Compound; System; Method; Remark; Initial-state chemical shift of the In 1s binding energy from its mean in the defect-free film [eV]; In 1s BE shift (initial state only, same atom, defective minus pristine) [eV]
non-crystalline In–Ga–Zn oxide with [In]:[Ga]:[Zn] = 2:1:1; "In atom (bonded to 5 O; 3.64 Å from the defect) at interstitial H (charge +1; as a hydroxyl; nearest metals Zn at 2.5 Å, Ga at 2.5 Å, In at 2.6 Å, Ga at 2.7 Å and In at 2.8 Å)"; r2SCAN; "not checked against measurements; a learned potential made the glass; without the cell's charged background, about 0.2 eV higher per unit of positive charge; with the core hole its sign may differ"; 0.22; 0.02
non-crystalline In–Ga–Zn oxide with [In]:[Ga]:[Zn] = 10:1:1; "In atom (bonded to 5 O; to 4 O without the defect; 3.19 Å from the defect) at an O vacancy (charge 0; the missing O was bonded to 3 In; nearest metals In at 1.4 Å, In at 2.1 Å, In at 2.2 Å, In at 3.2 Å and In at 3.6 Å)"; r2SCAN; "not checked against measurements; a learned potential made the glass; with the core hole its sign may differ"; -0.23; -0.15
InGaZnO4 quenched into the amorphous state at 270 K ps⁻¹; "In atom (bonded to 4 O; to 5 O without the defect; 3.81 Å from the defect) at an O vacancy holding two H (charge 0; as two H on metals; the missing O was bonded to 2 Ga and 1 Zn; nearest metals Zn at 1.8 Å, Ga at 2.0 Å, Ga at 2.2 Å, In at 3.6 Å and Zn at 3.7 Å)"; r2SCAN; "not checked against measurements; a learned potential made the glass; includes a lasting rearrangement of the glass; with the core hole its sign may differ"; 0.63; 0.19
non-crystalline In-Ga oxide of metal composition In:Ga = 3:1; "In atom (bonded to 6 O; 3.88 Å from the defect) at an O vacancy (charge 0; the missing O was bonded to 1 In and 2 Ga; nearest metals Ga at 2.0 Å, In at 2.0 Å, Ga at 2.7 Å, Ga at 3.2 Å and In at 3.5 Å)"; r2SCAN; "not checked against measurements; a learned potential made the glass; with the core hole its sign may differ"; 0.35; 0.15
non-crystalline In–Ga–Zn oxide with [In]:[Ga]:[Zn] = 4:2:3; "In atom (bonded to 6 O and 1 H; to 6 O without the defect; 2.38 Å from the defect) at interstitial H (charge -1; as H on metal; nearest metals In at 1.7 Å, In at 2.4 Å, In at 3.1 Å, Zn at 3.3 Å and Zn at 3.6 Å)"; r2SCAN; "not checked against measurements; a learned potential made the glass; usually not the lowest form at this charge; without the cell's charged background, about 0.2 eV higher per unit of positive charge; with the core hole its sign may differ"; 0.05; -0.13
amorphous In-Ga-Zn oxide (In:Ga:Zn = 4:1:1); "In atom (bonded to 6 O; 3.94 Å from the defect) at an O vacancy (charge 0; the missing O was bonded to 3 In and 1 Zn; nearest metals Zn at 1.9 Å, In at 2.0 Å, In at 2.1 Å, In at 2.3 Å and In at 3.7 Å)"; r2SCAN; "not checked against measurements; a learned potential made the glass; it may ionize in a larger cell; with the core hole its sign may differ"; 0.29; 0.14
non-crystalline In-Zn oxide of metal composition In:Zn = 1:1; "In atom (with a share of the trapped electrons; neighbours O at 2.18, 2.21, 2.27, 2.35 and 2.41 Å; nearest metal Zn at 2.71 Å; 2.0 Å from the defect) at an O vacancy (charge 0; the missing O was bonded to 2 In and 3 Zn; nearest metals Zn at 1.7 Å, In at 2.0 Å, Zn at 2.2 Å, Zn at 2.6 Å and In at 2.6 Å)"; r2SCAN; "not checked against measurements; a learned potential made the glass; with the core hole its sign may differ"; 0.27; 0.15
non-crystalline In-Zn oxide of metal composition In:Zn = 5:1; "In atom (bonded to 5 O; 3.48 Å from the defect) at interstitial H (charge +1; as a hydroxyl; nearest metals In at 2.6 Å, In at 2.7 Å, In at 2.7 Å, In at 2.8 Å and In at 3.0 Å)"; r2SCAN; "not checked against measurements; a learned potential made the glass; without the cell's charged background, about 0.2 eV higher per unit of positive charge; with the core hole its sign may differ"; 0.53; -0.05
a-In2O3; "In atom (bonded to 6 O; 3.97 Å from the defect) at an O vacancy holding two H (charge 0; as two H on metals; the missing O was bonded to 4 In; nearest metals In at 2.0 Å, In at 2.2 Å, In at 2.3 Å, In at 2.6 Å and In at 3.7 Å)"; r2SCAN; "not checked against measurements; a learned potential made the glass; with the core hole its sign may differ"; -0.24; 0.04
non-crystalline In–Ga–Zn oxide with [In]:[Ga]:[Zn] = 5:1:6; "In atom (bonded to 5 O and 1 H; to 6 O without the defect; 2.00 Å from the defect) at interstitial H (charge -1; as H on metal; nearest metals In at 1.9 Å, In at 2.0 Å, In at 2.2 Å, Zn at 2.9 Å and In at 3.5 Å)"; r2SCAN; "not checked against measurements; a learned potential made the glass; usually not the lowest form at this charge; includes a lasting rearrangement of the glass; without the cell's charged background, about 0.2 eV higher per unit of positive charge; with the core hole its sign may differ"; -0.02; 0.27
non-crystalline In–Ga–Zn oxide with [In]:[Ga]:[Zn] = 3:1:2; "In atom (bonded to 6 O; 3.99 Å from the defect) at an O vacancy holding one H (charge -1; as H on metal; the missing O was bonded to 3 In and 1 Zn; nearest metals Zn at 1.7 Å, In at 2.1 Å, In at 2.4 Å, In at 2.5 Å and In at 3.5 Å)"; r2SCAN; "not checked against measurements; a learned potential made the glass; it may ionize in a larger cell; metals trap two of the electrons, and in HSE06 such forms are almost never as stable as charge +1; without the cell's charged background, about 0.2 eV higher per unit of positive charge; with the core hole its sign may differ"; -0.56; -0.16
non-crystalline In–Ga–Zn oxide with [In]:[Ga]:[Zn] = 2:1:3; "In atom (bonded to 6 O; 3.88 Å from the defect) at an O vacancy holding one H (charge +1; as H on metal; the missing O was bonded to 1 In, 1 Ga and 2 Zn; nearest metals Ga at 1.8 Å, Zn at 2.0 Å, Zn at 2.4 Å, In at 2.6 Å and Zn at 3.5 Å)"; r2SCAN; "not checked against measurements; a learned potential made the glass; without the cell's charged background, about 0.2 eV higher per unit of positive charge; with the core hole its sign may differ"; 0.45; 0.02
non-crystalline In–Ga–Zn oxide with [In]:[Ga]:[Zn] = 3:2:1; "In atom (bonded to 5 O; to 6 O without the defect; 3.15 Å from the defect) at interstitial H (charge +1; as a hydroxyl; nearest metals Ga at 2.4 Å, Zn at 2.5 Å, Ga at 3.1 Å, In at 3.2 Å and Zn at 3.7 Å)"; r2SCAN; "not checked against measurements; a learned potential made the glass; without the cell's charged background, about 0.2 eV higher per unit of positive charge; with the core hole its sign may differ"; -0.56; 0.24
non-crystalline In–Ga–Zn oxide with [In]:[Ga]:[Zn] = 2:2:1; "In atom (bonded to 5 O; to 6 O without the defect; 3.70 Å from the defect) at interstitial H (charge +1; as a hydroxyl; nearest metals Ga at 2.4 Å, In at 2.5 Å, Ga at 2.7 Å, Ga at 2.8 Å and In at 3.2 Å)"; r2SCAN; "not checked against measurements; a learned potential made the glass; without the cell's charged background, about 0.2 eV higher per unit of positive charge; with the core hole its sign may differ"; 0.34; 0.09